DFT results

Calculations on H-decorated O vacancy near the interface of amorphous SiO2 on amorphous InGaZnO4 (0.7 Å from interface 2 on the amorphous InGaZnO4 side) with HSE (remark: one site in one model; a lower structure may be missing; the passivant doesn't stay bonded at the defect; includes a wider rearrangement of the stack; its depth differs with its charge; not checked against measurements) yield an Eb(H) referenced to H interstitial 4.1 Å inside a-SiO2, bound > 0, EF = EV of a-InGaZnO4 of 0.69 eV and a binding energy (positive if bound) relative to interstitial H 4.1 Å into the amorphous SiO2, Fermi level at the CBM of amorphous InGaZnO4 of 0.69 eV.